Computed values

When SbAlCl$_{6}$ in #12 (biaxially strained by +0.5% in the (010) plane) is calculated with r2SCAN50, the calculated lowest direct band-gap energy E$_{dir}$ is 7.140 eV.

We ran DFT-HSE06 on Na$_{2}$ThSb$_{2}$ in #164 (shear strain of +0.75% between the [1-100] and [11-20] directions) (remark: doubtful: the k-points may have missed a band edge, or a crossing of bands) and found that its calculated lowest direct band-gap energy E$_{dir}$ is 1.603 eV.

When SrLuF$_{5}$ in #15 is calculated with DFT-PBEsol, the calculated lowest direct band-gap energy E$_{dir}$ is 6.694 eV.

When YBO2Se in Cmc21 (+2.4% uniaxial strain along [010], other dimensions held) is calculated with AM05, the calculated lowest direct band-gap energy E$_{dir}$ is 2.722 eV.

When C$_{10}$H$_{12}$N$_{2}$O$_{8}$S$_{2}$ in #2 is calculated with vdW-DF3-opt1, the calculated lowest direct band-gap energy E$_{dir}$ is 3.289 eV.

When a 2D form of BiSbTe$_{3}$ is calculated with DFT (LDA), the calculated lowest direct band-gap energy E$_{dir}$ is 1.032 eV.

We ran GW (G0W0 from r2SCAN) on W$_{2}$CrSe$_{4}$Te$_{2}$ in #156 and found that its calculated lowest direct band-gap energy E$_{dir}$ is 0.901 eV.

When elpasolite Cs$_{2}$AgBiCl$_{6}$ is calculated with GLLB-SC, the calculated lowest direct band-gap energy E$_{dir}$ is 4.151 eV.

We ran GW (G0W0 from r2SCAN) on ordered Sr$_{0.5}$Ca$_{0.5}$S$_{2}$ in #12 and found that its calculated lowest direct band-gap energy E$_{dir}$ is 2.369 eV.

We ran rVV10 on C5H6N2O4 in P-1 (+1% biaxial strain in the (010) plane) and found that its calculated lowest direct band-gap energy E$_{dir}$ is 3.091 eV.

We ran mBEEF on Cd3Be2Se4Te in R3m (+3% uniaxial strain along [0001]) and found that its calculated lowest direct band-gap energy E$_{dir}$ is 0.303 eV.

When Sn2SeTe in Cm is calculated with DFT-HSE06, the calculated lowest direct band-gap energy E$_{dir}$ is 1.111 eV, the harmonic mean of the directional hole effective masses is 0.164 m0 and the median of the energy distribution of optical transitions is 2.808 eV.

We ran DFT-r2SCAN on Mg$_{6}$Te$_{5}$Se in #12 (shear strain of +1.2% between the [001] and [010] directions) and found that its calculated lowest direct band-gap energy E$_{dir}$ is 1.097 eV.

We ran PBEsol+D3(BJ) on Ge$_{2}$SnSi$_{3}$C$_{6}$ in #1 and found that its calculated lowest direct band-gap energy E$_{dir}$ is 1.220 eV.

When C$_{8}$H$_{2}$Cl$_{4}$O$_{4}$ in #12 (at a pressure of 4.5 GPa) is calculated with DD-RSH-CAM, the calculated lowest direct band-gap energy E$_{dir}$ is 5.612 eV.

We ran HSE06+D3(BJ) on HfW$_{2}$O$_{8}$ in #164 (biaxially strained by +2% in the (0001) plane) and found that its calculated lowest direct band-gap energy E$_{dir}$ is 5.125 eV.